Stillinger-Weber (force field) run on zinc-blende cadmium telluride (F-43m), uniaxial strain ∥ [001]: +3%, transverse dimensions constant finished: energy relative to the unstrained structure = 4.192 meV atom⁻¹, uniaxial normal stress (compression negative) = 1.284 GPa
r²SCAN run on InGa5P3Sb3 (P3m1), ε_biax = -2% in the (11-20) plane finished: energy relative to the unstrained structure = 8.868 meV atom⁻¹, average in-plane stress (tensile positive) = -2.837 GPa
PET-OMat-S (machine-learned potential) run on HfTi3Si2C6 (P3m1), biaxially strained by +1.5% in the (0001) plane, cell otherwise fixed finished: energy relative to the unstrained structure = 6.721 meV atom⁻¹, average in-plane stress (tensile positive) = 5.441 GPa
PET-OMat-S (machine-learned potential) run on AlBP2 (Pmn21), +0.75% uniaxial strain along [100] finished: energy relative to the unstrained structure = 0.505 meV atom⁻¹, uniaxial normal stress (compression negative) = 1.355 GPa
PBEsol run on α-quartz silicon dioxide, ε_biax = +2% in the (0001) plane finished: energy relative to the unstrained structure = 2.412 meV atom⁻¹, average in-plane stress (tensile positive) = 1.427 GPa
LDA+SOC run on NaLiTa2S4 (P-3m1), biaxially strained by -1.5% in the (0001) plane, cell otherwise fixed finished: energy relative to the unstrained structure = 6.093 meV atom⁻¹, average in-plane stress (tensile positive) = -4.256 GPa
optPBE-vdW run on Ba4Ge3O10 (I4/mmm), -0.75% uniaxial strain parallel to [110] finished: energy relative to the unstrained structure = 0.623 meV atom⁻¹, uniaxial normal stress (compression negative) = -1.724 GPa
r2SCAN+rVV10 run on Sn2O3 (tin sesquioxide) (R-3), ε_biax = +2.4% in the (0001) plane (remark: doubtful) finished: energy relative to the unstrained structure = 11.49 meV atom⁻¹
r2SCAN+D3(BJ)-ATM run on Cu2CdSiS2Te2 (C2), +2% uniaxial strain parallel to [001] finished: energy relative to the unstrained structure = 1.400 meV atom⁻¹, uniaxial normal stress (compression negative) = 0.998 GPa
r2SCAN+rVV10 run on Sr4ZnCdBi4 (Cm), biaxially strained by +3.6% in the (001) plane, cell otherwise fixed finished: energy relative to the unstrained structure = 23.81 meV atom⁻¹, average in-plane stress (tensile positive) = 2.844 GPa
PET-MAD-S 1.6 (machine-learned potential) run on Al7P2As3Sb2 (R3m), biaxially strained by +3% in the (10-10) plane, cell otherwise fixed finished: energy relative to the unstrained structure = 20.09 meV atom⁻¹, average in-plane stress (tensile positive) = 4.250 GPa
PET-MAD-S 1.6 (machine-learned potential) run on Cd4SnSe5 (I4/mmm), +1% uniaxial strain parallel to [110] finished: energy relative to the unstrained structure = 0.585 meV atom⁻¹, uniaxial normal stress (compression negative) = 0.814 GPa
MS0 run on SrCaCdAsSb (Cmc2_1), uniaxial strain ∥ [100]: +2%, transverse dimensions constant finished: energy relative to the unstrained structure = 3.152 meV atom⁻¹, uniaxial normal stress (compression negative) = 1.806 GPa
Hartree-Fock run on MgCd4S2Se3 (R3m), -1.5% uniaxial strain parallel to [0001] finished: energy relative to the unstrained structure = 1.486 meV atom⁻¹, uniaxial normal stress (compression negative) = -1.093 GPa
PBEsol+D3(BJ) run on SrAl2S4 (strontium thioaluminate) (I422), ε_biax = +0.8% in the (110) plane finished: energy relative to the unstrained structure = 0.963 meV atom⁻¹, average in-plane stress (tensile positive) = 0.854 GPa
PET-OMAD-S (machine-learned potential) run on SrIrGe2 (R-3m), +1.5% biaxial strain in the (0001) plane finished: energy relative to the unstrained structure = 6.495 meV atom⁻¹, average in-plane stress (tensile positive) = 3.352 GPa
PBEsol run on NaLiAg2HfS4 (P-42m), +1% biaxial strain in the (001) plane finished: energy relative to the unstrained structure = 1.180 meV atom⁻¹, average in-plane stress (tensile positive) = 0.776 GPa
r²SCAN run on RbBrF6 (rubidium hexafluorobromate(V)) (R-3m), ε_biax = +3% in the (10-10) plane finished: energy relative to the unstrained structure = 3.101 meV atom⁻¹, average in-plane stress (tensile positive) = 0.913 GPa
PET-OMat-S (machine-learned potential) run on Cu2ZrP2 (P-3m1), +4.5% uniaxial strain parallel to [0001] finished: energy relative to the unstrained structure = 13.58 meV atom⁻¹, uniaxial normal stress (compression negative) = 6.303 GPa
r²SCAN run on In5As3SO2 (Pmm2), +1.6% uniaxial strain parallel to [100] finished: energy relative to the unstrained structure = 1.613 meV atom⁻¹, uniaxial normal stress (compression negative) = 1.221 GPa
WC run on SrLa2SnO6 (R-3), -4.5% uniaxial strain parallel to [11-20] finished: energy relative to the unstrained structure = 14.65 meV atom⁻¹, uniaxial normal stress (compression negative) = -6.314 GPa
PET-MAD-S 1.6 (machine-learned potential) run on TiNbMoCu (F-43m), +1% biaxial strain in the (001) plane, other dimensions held finished: energy relative to the unstrained structure = 3.472 meV atom⁻¹, average in-plane stress (tensile positive) = 3.493 GPa
r²SCAN run on HgZnSSe (P3m1), ε_biax = +3% in the (0001) plane finished: energy relative to the unstrained structure = 12.30 meV atom⁻¹, average in-plane stress (tensile positive) = 2.629 GPa
PBEsol run on SrCaGe2Se4 (P2/m), ε_biax = -2.4% in the (001) plane finished: energy relative to the unstrained structure = 7.811 meV atom⁻¹, average in-plane stress (tensile positive) = -2.156 GPa
r²SCAN run on Cs2MoO2S2 (C2/c), -3.6% biaxial strain in the (001) plane finished: energy relative to the unstrained structure = 8.395 meV atom⁻¹, average in-plane stress (tensile positive) = -1.345 GPa
PET-OMat-S (machine-learned potential) run on B1 quicklime, uniaxial strain ∥ [110]: +1.6%, transverse dimensions constant finished: energy relative to the unstrained structure = 2.239 meV atom⁻¹, uniaxial normal stress (compression negative) = 3.132 GPa
PBEsol run on Mg4TeSe3 (Pm-3m), ε_biax = -2% in the (111) plane finished: energy relative to the unstrained structure = 7.186 meV atom⁻¹, average in-plane stress (tensile positive) = -2.688 GPa
r²SCAN run on α-tungsten(VI) oxide (P4/nmm), shear strain of +1.5% between the [001] and [110] directions finished: energy relative to the unstrained structure = 0.594 meV atom⁻¹, shearing stress = 0.910 GPa
r²SCAN run on BaZnO2 (barium zincate) (Cmcm), biaxially strained by +2% in the (010) plane, cell otherwise fixed finished: energy relative to the unstrained structure = 8.413 meV atom⁻¹, average in-plane stress (tensile positive) = 4.153 GPa
r²SCAN run on Ga3AlN4 (P-43m), uniaxial strain ∥ [001]: +1.6%, transverse dimensions constant finished: energy relative to the unstrained structure = 2.425 meV atom⁻¹, uniaxial normal stress (compression negative) = 4.612 GPa
r²SCAN run on Ba3Sc2ZrO9 (P-3m1), biaxially strained by +4.5% in the (11-20) plane, cell otherwise fixed (remark: doubtful: two programs disagree under PBEsol) finished: energy relative to the unstrained structure = 52.72 meV atom⁻¹
PET-MAD-S 1.6 (machine-learned potential) run on GePb2Si2C4Sn (P1), +1% uniaxial strain parallel to [001] finished: energy relative to the unstrained structure = 0.980 meV atom⁻¹, uniaxial normal stress (compression negative) = 1.915 GPa